Simulation summary

| Compound | Symmetry | System | Method | Remark | m<sub>h</sub>* (harmonic average over directions) [mₑ] |
|---|---|---|---|---|---|
| AlPO<sub>4</sub> (aluminum phosphate) | I-4, No. 82 | -0.75% (001) biaxial strain | LDA | doubtful | 7.909 |